Calculated properties

Formula	Symmetry	Case	Method	Remark	Result	experiment
AgAl2CuSe2Te2	No. 1	-	HSE06	-	calculated smallest direct gap 2.072 eV	-
TaNbAu	P4/nmm	-	PBEsol	-	resistivity times mean free path, ρλ (in the basal plane) 9.864 10⁻¹⁶ Ω m²; resistivity times mean free path, ρλ (along c) 12.84 10⁻¹⁶ Ω m²; Poisson's ratio (Hill average) 0.379; longitudinal speed of sound in a polycrystal 4.299 km/s; transverse speed of sound in a polycrystal 1.898 km/s; elastic Debye temperature 246.5 K	-
Al3YZn2	No. 191	-	PBEsol	-	formation energy -0.26 eV per atom	-
SbP3	R3	-	DD-r2SCANH+SOC	-	calculated band gap 1.14 eV	-
ordered GeI0.75Br1.25	No. 8	-	rVV10	-	shear modulus (Hill average) 9.61 GPa; Young's modulus (Hill average) 24.74 GPa; highest zone-centre vibration of the computed cell 175.6 cm⁻¹; energy of mixing from GeI2 and GeBr2 in the P-3m1 structure 6.122 meV/atom; Poisson's ratio (Hill average) 0.286	-
AgGa2In	No. 25	-	r2SCAN	doubtful	density of states within about 0.2 eV of the Fermi level 0.393 states/eV per atom; mean Fermi velocity 9.497 10⁵ m/s	-
FeRuTaZn	No. 216	-	SevenNet-l3i5 (machine-learned potential)	-	volume 14.1 Å³ per atom	-
Au5F8La	No. 119	-	r2SCANh+SOC	-	calculated smallest direct gap 2.002 eV	-
2H-aluminum phosphide	-	(0001) plane strained biaxially by -1.6%	PET-OMat-S (machine-learned potential)	-	energy relative to the unstrained cell 6.552 meV/atom; mean in-plane stress, positive in tension -3.183 GPa	-
NiAs-type barium oxide	No. 194	(10-10) plane strained biaxially by -1%	B3PW91	-	calculated band gap 4.18 eV	unstrained BaO (Fm-3m): band gap 4.2 eV (single crystal)
ordered PbS0.4Te0.6	No. 12	-	r2SCAN	-	formation energy -0.56 eV per atom	-
O6SbScZn2	No. 146	-	PBEsol	without LO-TO splitting	highest zone-center phonon 696 cm⁻¹	-
Al2RuTi3	No. 123	-	MACE-MPA-0 (machine-learned potential)	-	lowest optical phonon at the zone centre (negative if imaginary) 94.35 cm⁻¹	-
AgAuCaGeSi	No. 20	-	vdW-DF2	-	formation energy -0.28 eV per atom	-
Cu2MgPt	No. 123	-	PBEsol	-	elastic Debye temperature 354.1 K	-
C6Si4TaTi	No. 156	(10-10)-plane biaxial strain: +2.4%, cell clamped out of plane	r2SCAN	doubtful	phonon-limited resistivity at 300 K 182.0 μΩ cm	-
Cu3RbSeTe	No. 156	-	MACE-MPA-0 (machine-learned potential)	-	elastic constant C44 13.46 GPa; Poisson's ratio (Hill average) 0.315; longitudinal speed of sound in a polycrystal 2.489 km/s; transverse speed of sound in a polycrystal 1.294 km/s; elastic Debye temperature 138.6 K	-
ordered PbCdS1.5Se0.5	No. 166	-	PBEsol	-	hole mass (harmonic mean over directions) 0.385 m_e; shear modulus (Hill average) 29.51 GPa; Young's modulus (Hill average) 77.40 GPa; elastic constant C11 104.3 GPa; elastic constant C12 48.39 GPa	-
ordered Zr0.5Ti0.5	No. 123	-	PBEsol	-	volume 19.4 Å³ per atom	-
Hg3SeSnTe3	No. 160	-	r2SCAN	-	calculated band gap 0.00 eV	-
As2Ba4BrH	No. 166	(0001)-plane biaxial strain: +3%, cell clamped out of plane	r2SCAN+D4	-	calculated band gap 1.64 eV	-
magnesium cyanamide (MgCN2)	No. 194	under an applied pressure of 1.5 GPa	r2SCAN	without LO-TO splitting	highest zone-center phonon 2327 cm⁻¹	-
S8V3W	No. 187	-	rVV10	-	elastic constant C13 12.05 GPa; elastic constant C33 55.01 GPa; elastic constant C44 9.76 GPa; largest spin moment on one atom 0.802 μB; Poisson's ratio (Hill average) 0.267	-
WSnMo2S8	P-6m2	-	r2SCAN+D3(BJ)	-	volume 19.0 Å³ per atom	-
As2CoO6	No. 162	-	PET-OMat-S (machine-learned potential)	not the ground state	volume 10.4 Å³ per atom	-
AlCo4Ni2Pt2Si3	No. 42	-	PET-OMat-S (machine-learned potential)	-	bulk modulus 170 GPa	-
Ge5Si3	Pm	-	r2SCAN	-	lowest optical phonon at the zone centre (negative if imaginary) 67.18 cm⁻¹	-
CaF6InV	No. 149	under uniaxial strain of -1.5% in the [0001] direction	PET-OMat-S (machine-learned potential)	-	lowest optical phonon at the zone centre (negative if imaginary) 59.83 cm⁻¹	-
Al4CoCu	No. 166	in the unit cell of PtCuAl4	HSE06	-	density of states within about 0.2 eV of the Fermi level 0.411 states/eV per atom	-
AuIRb2	No. 160	-	PBEsol	doubtful	hole mass (harmonic mean over directions) 4.957 m_e	-
Au3NbTa	No. 63	-	WC	-	volume 17.2 Å³ per atom	-
CaHMgP	No. 166	-	HSE06	-	calculated band gap 2.05 eV	-